* La9ScSn2 in P4/mmm, Ga dopant on a Sn site (Ga_Sn), 1 in every 4 substituted: HISS D(E) averaged from about 0.4 eV below to about 0.4 eV above E_F 1.047 states/eV per atom
* Y2Cu2GeSn in P3m1, (11-20) surface, film 8.7 angstroms in thickness: r2SCAN+SOC (remark: doubtful: it includes the strain energy of another functional's geometry) E_surf 1.4 J/m2
* CrNi3 in P4/mmm, Pt dopant on a Ni site (Pt_Ni) (next to 12 Ni), 1 in every 27 substituted: hybrid DFT (HSE06) D(E) averaged from about 0.4 eV below to about 0.4 eV above E_F 0.797 states/eV per atom
* IrPt8 in I4/mmm: OFR2 D(E) averaged from about 0.2 eV below to about 0.2 eV above E_F 1.806 states/eV per atom